Computed values

Al2NP [R-3m], neutral missing Al atom (V_{Al}), supercell of 28 atoms by DFT (PBEsol) => average outward displacement of the defect's nearest neighbors -0.066 angstrom, maximum atomic displacement in the host lattice 0.784 angstrom
ScAlPAs [Pmn21], neutral As-on-Al antisite (As_{Al}), supercell of 32 atoms by DFT (PBEsol) => average outward displacement of the defect's nearest neighbors 0.049 angstrom, maximum atomic displacement in the host lattice 0.169 angstrom
MgSnO2 [Pm], neutral Mg vacancy (site 2 of 3), 24-atom cell by rev-vdW-DF2 => average outward displacement of the defect's nearest neighbors 0.207 angstrom, maximum atomic displacement in the host lattice 0.888 angstrom
HgZnSeTe [P3m1], neutral missing Se atom (V_{Se}), supercell of 36 atoms by DFT (r2SCAN) => average outward displacement of the defect's nearest neighbors -0.367 angstrom, maximum atomic displacement in the host lattice 0.745 angstrom
Zn3S2Se [P3m1], neutral Zn vacancy (site 2 of 6), 36-atom cell by DFT (PBEsol) => average outward displacement of the defect's nearest neighbors -0.046 angstrom, maximum atomic displacement in the host lattice 0.119 angstrom
WMo3Se2Te6 [Pm], neutral Te-on-Se antisite (Te_{Se}) (next to 1 Mo and 2 W), supercell of 24 atoms by r²SCAN+rVV10 => average outward displacement of the defect's nearest neighbors 0.047 angstrom, maximum atomic displacement in the host lattice 0.054 angstrom
B1 TaC, neutral missing C atom (V_{C}), supercell of 32 atoms by DFT (PBEsol) => average outward displacement of the defect's nearest neighbors 0.043 angstrom, maximum atomic displacement in the host lattice 0.043 angstrom
argutite (GeO2), neutral missing Ge atom (V_{Ge}), supercell of 24 atoms by DFT (PBEsol) => average outward displacement of the defect's nearest neighbors 0.066 angstrom, maximum atomic displacement in the host lattice 0.086 angstrom
Li4Pt3Pd3B2 [P21], neutral missing B atom (V_{B}) (site 1 of 2), supercell of 24 atoms by DFT (PBEsol) => average outward displacement of the defect's nearest neighbors -0.097 angstrom, maximum atomic displacement in the host lattice 0.316 angstrom
VIr3 [I4/mmm], neutral missing Ir atom (Va_{Ir}) (site 1 of 2), supercell of 32 atoms by DFT (r2SCAN) => average outward displacement of the defect's nearest neighbors -0.030 angstrom, maximum atomic displacement in the host lattice 0.059 angstrom
GeBi2Sb2Te7 [P-3m1], neutral missing Te atom (V_{Te}) (next to 6 Bi), supercell of 36 atoms by rev-vdW-DF2 => average outward displacement of the defect's nearest neighbors -0.160 angstrom, maximum atomic displacement in the host lattice 0.160 angstrom
GaAl5N6 [Cm], neutral missing Al atom (V_{Al}) (site 5 of 5), supercell of 36 atoms by DFT-LDA => average outward displacement of the defect's nearest neighbors 0.196 angstrom, maximum atomic displacement in the host lattice 0.214 angstrom
ZrWC [P3m1], neutral missing Zr atom (V_{Zr}), supercell of 27 atoms by DFT (PBEsol) => average outward displacement of the defect's nearest neighbors 0.102 angstrom, maximum atomic displacement in the host lattice 0.114 angstrom
β-Nb2N [P-31m], neutral N vacancy (site 1 of 2), 27-atom cell by DFT (PBEsol) => average outward displacement of the defect's nearest neighbors 0.015 angstrom, maximum atomic displacement in the host lattice 0.019 angstrom
wolframite-type ScNbO4 [P2/c], neutral Sc-on-Nb antisite, 24-atom cell by DFT (PBEsol) => average outward displacement of the defect's nearest neighbors 0.089 angstrom, maximum atomic displacement in the host lattice 0.125 angstrom
In4PAs2Sb [Pmm2], neutral Sb vacancy, 32-atom cell by DFT (PBEsol) => average outward displacement of the defect's nearest neighbors -0.281 angstrom, maximum atomic displacement in the host lattice 0.676 angstrom
Ti2CN [Amm2], neutral missing N atom (V_{N}) (site 3 of 3), supercell of 24 atoms by DFT (PBEsol) => average outward displacement of the defect's nearest neighbors 0.082 angstrom, maximum atomic displacement in the host lattice 0.093 angstrom
Ba3SnTi2O9 [Cmm2], neutral missing O atom (V_{O}) (next to 1 Sn and 1 Ti), supercell of 30 atoms by DFT (PBEsol) => average outward displacement of the defect's nearest neighbors -0.061 angstrom, maximum atomic displacement in the host lattice 0.272 angstrom
Si3GeSn2 [P3m1], neutral Si-on-Sn antisite (Si_{Sn}) (next to 3 Ge and 1 Si), supercell of 24 atoms by DFT (PBEsol) => average outward displacement of the defect's nearest neighbors -0.159 angstrom, maximum atomic displacement in the host lattice 0.206 angstrom
In2AlNAs2 [Imm2], neutral N vacancy, 30-atom cell by DFT (r2SCAN) => average outward displacement of the defect's nearest neighbors 0.245 angstrom, maximum atomic displacement in the host lattice 0.886 angstrom
Sc2InN3 [I4/mmm], neutral missing Sc atom (V_{Sc}), supercell of 30 atoms by DFT (r2SCAN) => average outward displacement of the defect's nearest neighbors 0.164 angstrom, maximum atomic displacement in the host lattice 0.191 angstrom
A15 Nb3Sn [Pm-3n], neutral Nb vacancy, 32-atom cell by DFT (PBEsol) => average outward displacement of the defect's nearest neighbors 0.016 angstrom, maximum atomic displacement in the host lattice 0.060 angstrom
MgCuSn [F-43m], neutral Mg-on-Sn antisite, 24-atom cell by DFT (PBEsol) => average outward displacement of the defect's nearest neighbors 0.046 angstrom, maximum atomic displacement in the host lattice 0.046 angstrom
CsAsSe2 [P21/c], neutral missing Se atom (V_{Se}) (site 4 of 4), supercell of 32 atoms by DFT (PBEsol) => average outward displacement of the defect's nearest neighbors -0.369 angstrom, maximum atomic displacement in the host lattice 2.295 angstrom